First-principles data

amorphous InGaZnO4, O atom (bonded to 2 In and 1 Ga; 3.17 Å from the defect) at an O vacancy (charge 0; the missing O was bonded to 2 Ga and 1 Zn; nearest metals Ga at 1.6 Å, Zn at 1.6 Å, Ga at 1.7 Å, Zn at 3.1 Å and In at 3.3 Å)
functional: HSE06 on r2SCAN geometries
remark: such values missed their lab check; a learned potential made the glass
quadrupole coupling C_Q of ¹⁷O: 5.15 MHz